DFT results

crystal, space group, case, method, remark, result
wurtzite Al0.83Sc0.17N with Y on 16.7% of the cation sites, -, "stress-free, one quasi-random Al32Sc8Y8N48 cell", r²SCAN+rVV10, -, "theoretical density 3.750 g/cm3; ω_eff,⊥ of the polar phonons (⊥ c) 571 cm-1; effective polar phonon frequency parallel to c 475 cm-1"
CH3CH(CH3)NC(CH3)(O)NC(CH3)CH3 adsorbed on Co(0001), -, -, RPBE//rev-vdW-DF2, the same calculation in rev-vdW-DF2 missed its lab check, "formation energy relative to CH₄(g), NH₃(g), H₂O(g) and H₂(g) 10.79 eV"
(0001) Al₀.₂₅Ga₀.₇₅N capped with Al₂O₃, -, O atom (bonded to 2 Al at 1.78 to 1.96 Å and 1 Ga at 1.94 Å; 1.1 Å into the amorphous Al2O3 from the interface at the Ga face (0001) of Al0.25Ga0.75N) in a stack, HSE, one small model of the interface; the glass has partly ordered, IAO-derived net atomic charge q(O) in the ground state -0.82 e
amorphous-phase InGaZnO₄, -, "O atom (bonded to 2 In, 1 Ga and 1 Zn at 1.84 to 2.27 Å), melt-quench model no. 4, without defects", LAK on r²SCAN geometries, such values missed their lab check; a learned potential made the glass, ¹⁷O quadrupole coupling constant (C_Q) -2.77 MHz
rutile TiO₂ with 2 Ti replaced by Y and 1 oxygen vacancy in a supercell of 8 formula units, -, "most stable of the arrangements considered, (001) epilayer, +2% equibiaxial strain, symmetry Imm2, ideal rutile lattice directions, a no longer than b", r²SCAN+rVV10, this method missed its lab check; r2SCAN+rVV10 missed a lab check of how strain shifts anatase's soft mode; undoped rutile TiO2 comes out much too soft, soft-mode frequency along the a axis 212 cm-1; soft-mode frequency (E ∥ b) 212 cm-1; soft-mode frequency along the c axis 135 cm-1; relative weight of the soft mode in the phonon part of the permittivity (E ∥ a) 0.54; soft-mode fraction of the ionic dielectric constant along b 0.54; soft-mode share of the c-axis lattice permittivity 0.22
tetragonal SrTiO3, I4/mcm, "Zn on Ti's site, charge -2", r²SCAN, -, ⟨q_Bader⟩ over 6 O atoms at 2.0 Å from the defect centre -1.29 e; ⟨q_Bader⟩ over 4 Sr atoms at 3.3 Å from the defect centre 1.62 e; ⟨q_Bader⟩ over 4 Sr atoms at 3.4 Å from the defect centre 1.62 e; ⟨q_Bader⟩ over 6 Ti atoms at 3.9 Å from the defect centre 2.28 e
ordered Sc₀.₁₂₅Al₀.₈₇₅N, "Cm, monoclinic", "Zr_Al center, ordered-alloy cell, site 2a, N coordination number 4, mean interatomic distance to these N atoms 1.91 Å", DD-RSH-CAM, this method missed its lab check on levels, "zero-phonon line for hole capture in charge state 0 4.85 eV; lattice reorganization energy λ (h⁺ capture, initial q = 0) 0.87 eV; average phonon energy for hole capture in charge state 0 74 meV; lower bound on the HR factor for hole capture at charge 0 11.6; classical barrier height E_b for nonradiative h⁺ capture at q = 0 4.59 eV; luminescence band maximum for radiative capture of a hole by the defect with charge 0 3.99 eV"
amorphous oxide with a metal composition of In:Ga:Zn = 3:1:2, -, "Ga atom (bonded to 4 O; 2.88 Å from the defect) at an O vacancy holding two H (charge 0; as two H on metals; the missing O was bonded to 2 In and 1 Ga; nearest metals Ga at 1.8 Å, In at 2.1 Å, In at 2.4 Å, Ga at 3.4 Å and Zn at 3.5 Å)", LAK on r²SCAN geometries, such values missed their lab check; a learned potential made the glass, ⁷¹Ga C_Q 12.8 MHz
wurtzite Al₀.₆₇Sc₀.₃₃N doped with 8.33% Y on the cation sites, -, "film orientation (0001), +3% biaxial strain, single quasi-random Al₂₈Sc₁₆Y₄N₄₈ supercell, mono-domain", r²SCAN+rVV10, not checked against measurements, stiffness tensor element c11 259 GPa; stiffness tensor element c12 137 GPa; stiffness tensor element c13 129 GPa; stiffness tensor element c33 134 GPa; stiffness tensor element c44 119 GPa
GeH₄(ads) on clean Cu(111), -, "molecular adsorption, coverage 1.14 nm⁻²", RPBE, "the same calculation in r2SCAN+rVV10 missed its lab check; at best metastable, as a reacted form is lower in r2SCAN+rVV10", adsorption energy E_ads (negative = exothermic) -0.01 eV
amorphous SiO2 with 4.1 OH per nm², -, "band of the Si-O stretch of OH bonded to Si (mixed with the motion of the slab's own bonds; one mode per cell) at the reacting site before the step O-H* + SiMe3(OEt) → O-SiMe3* + EtOH, 1.5 nm² cell", rev-vdW-DF2, "such values missed their lab check in r2SCAN+rVV10; one small patch, and a learned potential made the glass; less sure, as it couples to atoms that were held", band position (harmonic approximation) 897 cm-1
5-layer stack of BN in Ab Bc Ab Ca Ab stacking, -, "bottom-up stacking notation, uppercase anions", r²SCAN+rVV10, not checked against measurements, "V_2 − V_1 (mean electrostatic potential at each layer's atoms, layers numbered from the bottom) 139.0 mV; charge transfer (CT) in electrons from lower layer 1 to upper layer 2 -3.29 ×10¹² cm⁻²; V_3 − V_2 (mean electrostatic potential at each layer's atoms, layers numbered from the bottom) -118.4 mV; charge transfer (CT) in electrons from lower layer 2 to upper layer 3 3.22 ×10¹² cm⁻²; V_4 − V_3 (mean electrostatic potential at each layer's atoms, layers numbered from the bottom) -122.6 mV; charge transfer (CT) in electrons from lower layer 3 to upper layer 4 3.26 ×10¹² cm⁻²"
wurtzite gallium nitride, -, "F_N center, neutral charge state, relaxed off-site F, interstitial-vacancy-like configuration", HSE06 (partly with r²SCAN force constants) + T-matrix, "not checked against measurements; rough, as an atom is too loosely held to be harmonic", resonant frequency of phonon–defect scattering 2.1 THz
amorphous In-Ga-Zn oxide (In:Ga:Zn = 1:2:1), -, "In atom (neighbours O at 2.08, 2.10, 2.15, 2.16 and 2.18 Å; nearest metal In at 3.04 Å; 2.23 Å from the defect) at an O vacancy (charge +1; the missing O was bonded to 2 In, 1 Ga and 1 Zn; nearest metals Zn at 2.1 Å, In at 2.2 Å, In at 2.3 Å, Ga at 2.5 Å and In at 3.3 Å)", HSE06 on r²SCAN geometries, not checked against measurements; a learned potential made the glass; this method's Ga and In couplings were 30 to 70% too small in two measured radicals; the isotropic part lacks core polarization; this form is never the stable one in HSE06, A_iso(¹¹⁵In) 266 MHz; weakest principal hyperfine coupling to the indium-115 nucleus 254 MHz; intermediate-magnitude principal value of the ¹¹⁵In hyperfine tensor 256 MHz; largest-magnitude principal value of the ¹¹⁵In hyperfine tensor 289 MHz
reactant complex for the gas-phase reaction of MoOF₄ with Si(NH₂)₄ to form Mo(NHSi(NH₂)₃)(OH)F₄, -, singlet; second reactant: a molecular model of an amino group; surface modeled: silicon nitride, ωB97X-D3(BJ), -, scissile H–N bond distance 1.02 angstrom; H–N Mayer BO (bond cleaved in the reaction) 0.92; r_Mo–N (bond formed during the reaction) 2.22 angstrom; Mayer bond order of the Mo–N bond formed in the reaction 0.59; r_H–O (bond formed during the reaction) 2.55 angstrom; Mayer bond order of the H–O bond formed in the reaction 0.00
Al, Fm-3m, "F-O pair (F off-centre on a vacant Al site and interstitial O), 108-site supercell", RPBE on rescaled r²SCAN geometries, "not checked against measurements; takes r2SCAN's k-mesh correction, which is too large for this functional; may include binding to the vacancy beside F; the interaction reaches far, so further shells and periodic images may matter; only an order of magnitude, with no vibrational entropy", "base-10 logarithm of the mass-action constant for pair formation at 100 °C (dilute solution, concentrations per host atom) 4.4; base-10 logarithm of the mass-action constant for pair formation at 400 °C (dilute solution, concentrations per host atom) 2.8"